DFT results

r2SCAN meta-GGA gives Rh_{In} in ordered In0.25Al0.75P (P-43m, no. 215) (ordered phase of the alloy) (remark: this charge state isn't settled) a closest rhodium–phosphorus distance, charge state 0 of 2.34 angstrom and a Rh displacement from the ideal lattice site, charge state 0 of 0.01 angstrom.
HSE06 on r2SCAN geometries gives an O atom (bonded to 3 Ga; 3.39 Å from the defect) at interstitial H (charge -1; as a hydroxyl; nearest metals Ga at 2.6 Å, In at 2.7 Å, Ga at 2.8 Å, Ga at 2.9 Å and Ga at 3.2 Å) in a-In-Ga-O (cation ratio In:Ga = 1:5) (remark: such values missed their lab check; a learned potential made the glass; metals trap two of the electrons, and in HSE06 such forms are almost never as stable as charge +1; includes a lasting rearrangement of the glass) a ¹⁷O quadrupole coupling constant (C_Q) of 5.07 MHz.